First-principles data

| compound | symmetry | functional | result |
|---|---|---|---|
| RhNiZrHf | F4̄3m, cubic | DFT (r2SCAN) | interband ε2 (3 eV) 12; interband ε2 (5 eV) 9.6 |
| InIrLa₂ | P4/mmm, tetragonal | DFT (r2SCAN) | interband ε2 (0.5 eV) 55; interband ε2 (0.75 eV) 43; interband ε2 (1 eV) 42; interband ε2 (1.25 eV) 33; interband ε2 (1.5 eV) 27; interband ε2 (2 eV) 14 |
| In₄SrBa | P6̄m2, hexagonal | DFT (r2SCAN) | interband ε2 (0.5 eV) 6.3; interband ε2 (0.75 eV) 11; interband ε2 (1 eV) 23; interband ε2 (1.25 eV) 27; interband ε2 (1.5 eV) 53; interband ε2 (2 eV) 28 |
| SnPd₇As₂ | I4/mmm, tetragonal | DFT (r2SCAN) | interband ε2 (3 eV) 9.5; interband ε2 (5 eV) 6.1 |